DFT results

rev-vdW-DF2 predicts that the reaction Al(C2H5)(acac)* → Al(C2H5)* + acac* on Al/Rh-terminated RhAl(110) (acac: acetylacetonate) (remark: the surface itself rearranges; DFT didn't follow the whole path) has an aluminum-oxygen distance in the activated complex (bond being broken) of 2.45 Å, a modulus of the imaginary harmonic frequency of the transition structure on a rigid slab of 12 cm-1, a Bader charge on the adsorbate in the transition state (net) of -0.76 e and a ZPE correction to Ea,fwd of -0.03 eV.

rev-vdW-DF2 predicts that the dissociation of adsorbed Al(C2H5)(acac) into adsorbed Al(C2H5) and adsorbed acac on Al/Co-terminated CoAl(110) (acac: acetylacetonate) (remark: the saddle has no imaginary mode on a rigid slab; DFT didn't follow the whole path) has an aluminum-oxygen distance in the activated complex (bond being broken) of 2.37 Å, a Bader charge on the adsorbate in the transition state (net) of -1.02 e and a ZPE correction to Ea,fwd of -0.03 eV.

rev-vdW-DF2 predicts that the reaction Al(CH3CH(CH2)CH3)(acac)* → Al(CH3CH(CH2)CH3)* + acac* on Al/Ir-terminated IrAl(110) (acac: acetylacetonate) (remark: the saddle has no imaginary mode on a rigid slab; the surface itself rearranges) has an aluminum-oxygen distance in the activated complex (bond being broken) of 2.82 Å, a Bader charge on the adsorbate in the transition state (net) of -0.64 e and a ZPE correction to Ea,fwd of -0.02 eV.

rev-vdW-DF2 predicts that the reaction AlH(dmap)* → AlH* + dmap* on Al-terminated θ-CuAl2(001) (dmap: 1-dimethylamino-2-propoxide) (remark: DFT didn't follow the whole path) has an aluminum-oxygen distance in the activated complex (bond being broken) of 2.49 Å, a modulus of the imaginary harmonic frequency of the transition structure on a rigid slab of 109 cm-1, a Bader charge on the adsorbate in the transition state (net) of -1.36 e and a ZPE correction to Ea,fwd of -0.06 eV.